Relaxed structures from a DFT study of Y on Al's site next to a vacancy of Al in Al2O3 (R-3c)

They can include metastable forms, forms that only their symmetry keeps from distorting, and reference structures, such as a clean host or a free molecule. Many lattices were held, and may come from another functional. Learned potentials proposed many of the starting structures, and made any amorphous part.

A supercell with the defect (74 Al, 114 O and 1 Y atoms, net moment 1 μB), relaxed in HSE06:
189
Lattice="4.7596 10.9917 -4.3321 7.1393 -9.6178 -4.3321 -11.8989 -1.374 -4.3321" pbc="T T T"
Al -0.011 -0.014 -11.051
Al 0.131 -2.792 -10.576
Al -2.364 1.384 -10.6
Al 2.376 1.366 -10.593
O -3.083 -5.389 -9.751
O -0.909 -4.127 -9.758
O -3.105 -2.861 -9.76
O 4.02 -1.271 -9.755
O -3.305 0.002 -9.769
O -3.098 2.865 -9.802
O -0.722 -1.262 -9.748
O 1.459 0.019 -9.729
O 6.211 -0.006 -9.744
O 4.022 1.247 -9.747
O -0.725 1.273 -9.741
O 1.677 2.862 -9.737
O -0.875 4.127 -9.721
O 1.609 -2.821 -9.609
O -3.065 5.377 -9.566
O -5.506 6.896 -9.492
Al -4.693 -5.544 -8.904
Al -0.104 -5.501 -8.867
Al -2.363 -1.371 -8.936
Al 2.37 -1.364 -8.906
Al 7.135 -1.393 -8.927
Al -4.729 2.711 -8.949
Al 0.038 2.744 -8.893
Al 4.713 2.721 -8.919
Al -2.316 6.906 -8.85
Al -4.752 5.481 -8.553
Al 2.423 -4.058 -8.538
Al -4.765 -8.254 -8.413
Al -2.389 -4.098 -8.438
Al -4.747 -0.017 -8.431
Al 0.001 0.006 -8.423
Al 4.764 -0.008 -8.431
Al 9.5 0.005 -8.426
Al -2.317 4.134 -8.353
Al 2.401 4.158 -8.398
Al -4.779 8.28 -8.393
O -4.03 3.984 -7.662
O -3.848 -9.615 -7.562
O -1.644 -8.361 -7.58
O -6.421 -8.33 -7.572
O -3.994 -6.777 -7.582
O 0.722 -6.756 -7.622
O -6.116 -5.523 -7.566
O -1.476 -5.494 -7.578
O 3.281 -5.508 -7.606
O 5.534 -4.264 -7.562
O -4.007 -4.233 -7.583
O 0.73 -4.241 -7.561
O -6.438 -2.708 -7.582
O -1.653 -2.627 -7.614
O 3.112 -2.601 -7.564
O 7.878 -2.632 -7.584
O -3.84 -1.39 -7.598
O 5.67 -1.38 -7.566
O 10.426 -1.369 -7.589
O -6.369 -0.121 -7.577
O -1.659 -0.106 -7.598
O 3.128 -0.097 -7.562
O 7.854 -0.108 -7.587
O -4.008 1.477 -7.614
O 0.746 1.493 -7.572
O 5.493 1.509 -7.602
O 10.231 1.5 -7.58
O -6.213 2.725 -7.553
O -1.436 2.74 -7.578
O 3.326 2.775 -7.586
O 8.04 2.775 -7.6
O 0.75 4.018 -7.569
O 5.551 4.076 -7.563
O -6.421 5.555 -7.607
O 3.155 5.634 -7.589
O -3.819 6.865 -7.645
O 0.929 6.861 -7.582
O -1.616 8.128 -7.565
O -4.033 9.739 -7.57
O 0.921 -1.326 -7.547
O -1.617 5.6 -7.517
O -6.422 8.136 -7.526
Al 2.375 -6.866 -6.815
Al 4.754 -2.791 -6.802
Al -0.006 -2.723 -6.796
Al 9.537 -2.739 -6.75
Al -2.37 -6.894 -6.728
Al -4.767 -2.758 -6.733
Al -7.129 1.36 -6.74
Al -2.369 1.368 -6.746
Al 2.401 1.39 -6.728
Al 7.131 1.372 -6.742
Al 0.01 5.511 -6.706
Al 4.915 5.653 -6.734
Al -2.379 9.582 -6.741
Al -7.071 -6.825 -6.616
Al 2.367 -9.642 -6.283
Al -4.713 -5.49 -6.254
Al -0.028 -5.472 -6.269
Al 4.771 -5.515 -6.284
Al -2.4 -1.373 -6.286
Al 7.148 -1.38 -6.278
Al 2.393 -1.345 -6.281
Al -9.518 2.734 -6.271
Al -4.731 2.756 -6.345
Al 0.017 2.752 -6.253
Al 4.765 2.791 -6.259
Al 2.396 6.866 -6.274
Al -7.146 -1.368 -6.247
Al -2.489 6.775 -6.237
O 1.602 -8.16 -5.461
O -0.76 -3.986 -5.465
O 4.031 -4.033 -5.522
O -0.759 -1.475 -5.465
O 4.005 -9.716 -5.41
O 6.396 -8.125 -5.408
O -0.903 -6.865 -5.426
O 3.803 -6.863 -5.395
O 1.637 -5.66 -5.438
O -3.085 -5.612 -5.412
O 6.417 -5.622 -5.41
O -5.454 -4.02 -5.406
O 6.264 -2.787 -5.439
O -7.984 -2.733 -5.361
O -3.304 -2.745 -5.425
O 1.48 -2.686 -5.409
O -10.292 -1.488 -5.369
O -5.482 -1.49 -5.432
O -7.869 0.115 -5.414
O -3.119 0.115 -5.436
O 1.658 0.115 -5.388
O 6.404 0.094 -5.42
O -10.444 1.367 -5.416
O -5.673 1.379 -5.429
O -0.929 1.382 -5.424
O 3.857 1.388 -5.44
O -7.887 2.628 -5.409
O -3.112 2.641 -5.444
O 1.667 2.638 -5.415
O 6.415 2.626 -5.429
O -0.699 4.213 -5.399
O 4.043 4.242 -5.403
O 1.472 5.501 -5.414
O -0.733 6.747 -5.397
O 4.037 6.78 -5.446
O 1.645 8.36 -5.426
O 3.816 9.631 -5.407
O 3.998 -1.539 -5.316
O -5.53 4.102 -5.279
O -3.237 5.483 -5.29
O 6.238 5.516 -5.294
Al 2.276 -4.151 -4.735
Al 4.761 -8.24 -4.569
Al -2.394 -4.121 -4.572
Al -9.536 -0.012 -4.579
Al -4.766 -0.002 -4.597
Al -0.041 0.013 -4.583
Al 4.759 0.011 -4.563
Al -2.363 4.122 -4.578
Al 2.39 4.127 -4.581
Al 4.686 8.244 -4.525
Al 2.304 -7.015 -4.221
Al 4.924 -2.852 -4.202
Al -0.109 -2.739 -4.161
Al -4.744 -2.746 -4.083
Al -7.149 1.349 -4.113
Al -2.404 1.383 -4.106
Al 2.383 1.387 -4.087
Al 4.737 5.445 -4.085
Al 0.012 5.494 -4.09
O 0.908 -4.027 -3.405
O 3.335 -5.008 -3.286
O 3.374 -3.556 -3.305
O -1.7 -2.846 -3.272
O -4.036 -1.252 -3.256
O 0.5 -1.239 -3.301
O -6.225 -0.014 -3.262
O 3.376 0.092 -3.273
O -4.05 1.266 -3.266
O 3.118 2.866 -3.25
O 3.101 5.382 -3.252
O -1.521 0.045 -3.245
O 0.722 1.264 -3.246
O -1.664 2.851 -3.244
O 0.931 4.115 -3.247
Y 2.4 -1.764 -2.599
Al -2.387 -1.358 -2.41
Al 0.003 2.745 -2.405
Al -0.011 0.012 -1.917
